ωB97M-V//PBE0-D3(BJ) gives the gas-phase reaction GeMe3(NMe2) → GeHMe3 + MeN=CH2 (remark: not checked against measurements) a reaction enthalpy ΔHr at T = 298 K of 104.6 kJ/mol, a free energy change ΔG for the reaction at 298 K, 1 bar of 56 kJ/mol, a free energy change ΔG for the reaction at 500 K, 1 bar of 22 kJ/mol and a free energy change ΔG for the reaction at 700 K, 1 bar of -11 kJ/mol.
PBE0-D3(BJ) predicts that the gas-phase reaction SnH3(iBu) → SnH2 + isobutane (remark: not checked against measurements) has a reaction enthalpy ΔHr at T = 298 K of 58.2 kJ/mol and a ΔS of reaction at T = 298 K and p = 1 bar of 138 J/(mol K).
PBE0-D3(BJ)//ωB97X-D3(BJ) gives the gas-phase ligand-exchange reaction IrF₆ + SiH₂Cl₂ → IrHF₅ + SiHCl₂F (remark: not checked against measurements; strong spin-orbit coupling is left out) an enthalpy change of the reaction at 298 K of -149.7 kJ/mol.
rev-vdW-DF2//PBE0-D3(BJ) gives the gas-phase reaction Al(CH3CH(CH3)O)(N(CH3)2)2 → Al(N(CH3)2)2 + CH3CH(CH3)O (remark: not checked against measurements) a reaction enthalpy ΔrH at T = 298 K of 454.1 kJ/mol.
ωB97M-V//ωB97X-D3(BJ) predicts that the gas-phase oxidative addition RhCp(CO) + HI → RhHCpI(CO) (remark: this method missed its lab check on transition metals' reaction enthalpies) has an enthalpy change of the reaction at 298 K of -206.5 kJ/mol, a reaction free energy ΔG at 100 °C and 1 bar of -148.6 kJ/mol, a reaction free energy ΔG at 200 °C and 1 bar of -132.6 kJ/mol, a reaction free energy ΔG at 300 °C and 1 bar of -116.5 kJ/mol and a reaction free energy ΔG at 400 °C and 1 bar of -100.5 kJ/mol.
RPBE//PBE0-D3(BJ) gives the gas-phase reaction Nb((CH3)3CN)(N(CH3)2)3 → Nb(N(CH3)2)3 + (CH3)3CN (remark: not checked against measurements; a species has a lower, rearranged form) a reaction enthalpy ΔrH at T = 298 K of 494.1 kJ/mol.
CCSD(T)//PBE0-D3(BJ) predicts that the gas-phase reaction HfF3 → HfF2 + F (remark: not checked against measurements) has a reaction enthalpy ΔrH at T = 298 K of 641.5 kJ/mol.
ωB97M-V//ωB97X-D3(BJ) predicts that the abstraction reaction MoBr₄ + SiH₃ → MoBr₃ + SiH₃Br in the gas phase (remark: this method missed its lab check on transition metals' reaction enthalpies) has an enthalpy change of the reaction at 298 K of -128.4 kJ/mol, a reaction free energy ΔG at 100 °C and 1 bar of -133.8 kJ/mol, a reaction free energy ΔG at 200 °C and 1 bar of -135.8 kJ/mol, a reaction free energy ΔG at 300 °C and 1 bar of -137.7 kJ/mol and a reaction free energy ΔG at 400 °C and 1 bar of -139.7 kJ/mol.